First-principles data

Calculations on a cubic InP(110)/rhombohedral TlBiS2(10-14) junction, lattice match 2 with r2SCAN+rVV10 with HSE06 band edges yield a valence band offset Ev(InP) − Ev(TlBiS2) of -0.303 eV and a conduction band offset Ec(InP) − Ec(TlBiS2) of 0.682 eV. With r2SCAN+rVV10 with HSE06 band edges, we obtain for a cubic ZnSe(110)/trigonal BaMg2Bi2(10-11) junction a valence band offset Ev(ZnSe) − Ev(BaMg2Bi2) of -1.80 eV. With r2SCAN+rVV10 with HSE06 band edges, we obtain for P63/mmc WSe2(0001) on P63/mmc GaSe(0001) a valence band offset Ev(WSe2) − Ev(GaSe) of 0.403 eV and a conduction band offset Ec(WSe2) − Ec(GaSe) of 0.0250 eV. With r2SCAN+rVV10 with HSE06 band edges, we obtain for Fm-3m CaO(100) on F-43m ZnS(100) a valence band offset Ev(CaO) − Ev(ZnS) of -1.16 eV and a conduction band offset Ec(CaO) − Ec(ZnS) of 0.751 eV. With r2SCAN+rVV10 with HSE06 band edges, we obtain for a trigonal SiO2(01-11)/orthorhombic GeS(100) junction a valence band offset Ev(SiO2) − Ev(GeS) of -3.18 eV and a conduction band offset Ec(SiO2) − Ec(GeS) of 3.00 eV. Calculations on a monoclinic AlNbO4(20-1)/trigonal SiO2(10-10) junction with r2SCAN+rVV10 with HSE06 band edges yield a valence band offset Ev(AlNbO4) − Ev(SiO2) of 1.85 eV and a conduction band offset Ec(AlNbO4) − Ec(SiO2) of -0.899 eV. With r2SCAN+rVV10 with HSE06 band edges, we obtain for a cubic SrCl2(111)/hexagonal WSe2(0001) junction a valence band offset Ev(SrCl2) − Ev(WSe2) of -2.86 eV and a conduction band offset Ec(SrCl2) − Ec(WSe2) of 2.37 eV. Calculations on a cubic KCl(100)/cubic MgSe2(100) junction with r2SCAN+rVV10 with HSE06 band edges yield a valence band offset Ev(KCl) − Ev(MgSe2) of -2.40 eV and a conduction band offset Ec(KCl) − Ec(MgSe2) of 1.53 eV. With r2SCAN+rVV10 with HSE06 band edges, we obtain for a cubic CaS(100)/hexagonal BN(0001) junction a valence band offset Ev(CaS) − Ev(BN) of 1.45 eV and a conduction band offset Ec(CaS) − Ec(BN) of -0.670 eV. With r2SCAN+rVV10 with HSE06 band edges, we obtain for a cubic BaO(100)/tetragonal K2HgO2(001) junction a valence band offset Ev(BaO) − Ev(K2HgO2) of 1.32 eV and a conduction band offset Ec(BaO) − Ec(K2HgO2) of 1.26 eV. Calculations on a rock-salt LiF(100)/cubic CsHgF3(100) junction with r2SCAN+rVV10 with HSE06 band edges yield a valence band offset Ev(LiF) − Ev(CsHgF3) of -2.20 eV and a conduction band offset Ec(LiF) − Ec(CsHgF3) of 7.32 eV. Calculations on a cubic ZnSe(110)/half-Heusler LiZnP(110) junction with r2SCAN+rVV10 with HSE06 band edges yield a valence band offset Ev(ZnSe) − Ev(LiZnP) of -0.911 eV and a conduction band offset Ec(ZnSe) − Ec(LiZnP) of -0.422 eV. With r2SCAN+rVV10 with HSE06 band edges, we obtain for a rhombohedral NaBiO3(0001)/tetragonal SnO2(101) junction a valence band offset Ev(NaBiO3) − Ev(SnO2) of 0.595 eV and a conduction band offset Ec(NaBiO3) − Ec(SnO2) of 0.377 eV. Calculations on Fm-3m NaF(100) on Pm-3m CsPbF3(100) with r2SCAN+rVV10 with HSE06 band edges yield a valence band offset Ev(NaF) − Ev(CsPbF3) of -4.13 eV and a conduction band offset Ec(NaF) − Ec(CsPbF3) of 1.95 eV. With r2SCAN+rVV10 with HSE06 band edges, we obtain for Fm-3m CaF2(111) on I41/amd LuPO4(100) a valence band offset Ev(CaF2) − Ev(LuPO4) of -1.16 eV and a conduction band offset Ec(CaF2) − Ec(LuPO4) of 0.0401 eV. Calculations on an orthorhombic NaAlF4(010)/TiO2(101) (I41/amd) junction with r2SCAN+rVV10 with HSE06 band edges yield a valence band offset Ev(NaAlF4) − Ev(TiO2) of -1.01 eV and a conduction band offset Ec(NaAlF4) − Ec(TiO2) of 4.69 eV.